Within CCSD(T)//PBE0-D3(BJ), the gas-phase reaction Ta(OMe)5 → TaH(OMe)4 + HCHO (remark: not checked against measurements) is found to have a reaction enthalpy at 298 K of 217.3 kJ/mol. CH3C(C)N* → CH2C(C)N* + H* on the Al-terminated Al3Ta(110) surface was studied in r2SCAN+rVV10//rev-vdW-DF2 (remark: not checked against measurements), where its reaction energy (each species adsorbed separately) equals 1.02 eV. Within r2SCAN on r2SCAN+rVV10 geometries, an N atom (in H4NSi; bonded to 2 H and Si; accepting an H bond from N) of the adsorbed product of the step N-SiH2I* + NH3 → N-SiH2(NH2)* + HI (earlier: SiH2I2 binds at N-H and loses I as HI) on β-Si3N4(0001) (6.0 NH2/nm², 6.0 NH/nm²) (areal coverage of 0.67 per square nanometer) (remark: the product may have lower forms) is found to have a Bader charge of N (ground state) of -1.60 e, a Bader charge of N (with the core hole, counting its charge) of -1.39 e and an adsorbate's gain of Bader electrons with the core hole (which overstates the charge transfer) of 0.14. Within PBEsol, layered hexagonal (held flat) Al0.75Sc0.25N with Ga on 16.7% of the cation sites (clamped to the wurtzite phase's (0001) plane at -2% biaxial strain, one quasi-random Al28Sc12Ga8N48 cell) (remark: not checked against measurements) is found to have an energy relative to the wurtzite film of 443.4 meV per formula unit. Cl in place of Al at the Al3Sc(111) / TaN(0001) (WC-type, N-terminated) coincidence interface (one solute atom per 0.87 nm², with TaN strained -1.6% and -1.6% to fit a 1:4 surface-cell match at 0° rotation) was studied in r2SCAN (remark: this method missed its lab check; an idealized interface, with no sites tried inside the TaN; the fracture surfaces are metastable; the conductor would break within itself first), where its Rice-Wang change in the work of separation per solute atom (negative if embrittling) (solute on the TaN fracture surface) equals -2.76 eV and its change in the work of separation per area (solute on the TaN fracture surface) equals -0.51 J/m². a free-standing θ-Al2O3(100) slab (C2/m) with 6 cation layers (indexed with a = 11.8 Å, b = 2.9 Å, c = 5.6 Å, (2×1) slab, each surface with 2 adsorbed H2O per 33 Å²) was studied in r2SCAN+rVV10 (remark: not checked against measurements), where its surface stress along the cell's 5.81 Å edge (positive if tensile) equals 0.10 N/m, its surface stress perpendicular to the cell's 5.81 Å edge (positive if tensile) equals 0.88 N/m and its magnitude of the shear surface stress along the cell's 5.81 Å edge equals 0.03 N/m. Within rev-vdW-DF2, the CH3F/Mo(111) adsorption system (remark: this method missed its lab check) is found to have an adsorption energy (negative if bound) of -0.40 eV and a formation energy (against CH4(g), HF(g) and H2(g)) of 0.71 eV. the gas-phase ion-pair formation e⁻ + Ni(CO)3(PMe3) → Ni(CO)2(PMe3)⁻ + CO⁺ + e⁻ was studied in r2SCAN-D4//ωB97X-D3(BJ) (remark: not checked against measurements; the double hybrid and the other functionals disagree), where its thermochemical threshold energy at 0 K equals 14.74 eV.